Simulation summary

NaCd4O5 in Immm; r2SCAN+rVV10, for the best-conducting or the mean polarisation; lowest plasmon energy ħω_p (highest-conductivity or averaged polarization): 1.65 eV
DyTl7 in Fm-3m; r2SCAN, for the best-conducting or the mean polarisation; lowest plasmon energy ħω_p (highest-conductivity or averaged polarization): 10.48 eV
Nb2CP MAX phase; r2SCAN, for the best-conducting or the mean polarisation (remark: above a zero of ε1 at 1.72 eV that is too damped to count); lowest plasmon energy ħω_p (highest-conductivity or averaged polarization): 22.08 eV
Mn5C2 in C2/c; r2SCAN+rVV10, for the best-conducting or the mean polarisation (remark: above a zero of ε1 at 0.29 eV that is too damped to count); lowest plasmon energy ħω_p (highest-conductivity or averaged polarization): 19.40 eV
Pd16B3 in C2/c; r2SCAN, for the best-conducting or the mean polarisation (remark: above a zero of ε1 at 5.39 eV that is too damped to count); lowest plasmon energy ħω_p (highest-conductivity or averaged polarization): 23.05 eV
Ga3PtNd in I-4m2; r2SCAN, for the best-conducting or the mean polarisation (remark: above a zero of ε1 at 1.47 eV that is too damped to count); lowest plasmon energy ħω_p (highest-conductivity or averaged polarization): 14.59 eV
AlSc2N in C2/c; r2SCAN, for the best-conducting or the mean polarisation (remark: above a zero of ε1 at 2.14 eV that is too damped to count); lowest plasmon energy ħω_p (highest-conductivity or averaged polarization): 13.54 eV
Cd2Ti4O in C2/m; r2SCAN, for the best-conducting or the mean polarisation (remark: above a zero of ε1 at 0.54 eV that is too damped to count); lowest plasmon energy ħω_p (highest-conductivity or averaged polarization): 13.24 eV
InPtSr in Pnma, wavelength: 827, thickness: 10; r2SCAN, for the best-conducting or the mean polarisation (remark: above a zero of ε1 at 6.48 eV that is too damped to count); lowest plasmon energy ħω_p (highest-conductivity or averaged polarization): 11.47 eV
parkerite-type Bi2Ni3Se2; r2SCAN+rVV10, for the best-conducting or the mean polarisation (remark: above a zero of ε1 at 1.55 eV that is too damped to count); lowest plasmon energy ħω_p (highest-conductivity or averaged polarization): 18.58 eV
LiSb4Te7 in P-3m1, wavelength: 633, thickness: 10; r2SCAN+rVV10, for the best-conducting or the mean polarisation (remark: above a zero of ε1 at 0.18 eV that is too damped to count); lowest plasmon energy ħω_p (highest-conductivity or averaged polarization): 16.35 eV
Al3Ca2Ge in R-3m; r2SCAN, for the best-conducting or the mean polarisation (remark: above a zero of ε1 at 1.14 eV that is too damped to count); lowest plasmon energy ħω_p (highest-conductivity or averaged polarization): 13.80 eV
LaMg2Bi2 in P-3m1; r2SCAN, for the best-conducting or the mean polarisation (remark: above a zero of ε1 at 1.16 eV that is too damped to count); lowest plasmon energy ħω_p (highest-conductivity or averaged polarization): 11.82 eV
Ni2LuO4 in Fd-3m; r2SCAN, for the best-conducting or the mean polarisation; lowest plasmon energy ħω_p (highest-conductivity or averaged polarization): 1.13 eV
Ta4GaSi in P4/mcc; r2SCAN, for the best-conducting or the mean polarisation (remark: above a zero of ε1 at 1.19 eV that is too damped to count); lowest plasmon energy ħω_p (highest-conductivity or averaged polarization): 21.13 eV
W3TiN4 in Pm-3m; r2SCAN, for the best-conducting or the mean polarisation (remark: above a zero of ε1 at 4.54 eV that is too damped to count); lowest plasmon energy ħω_p (highest-conductivity or averaged polarization): 17.42 eV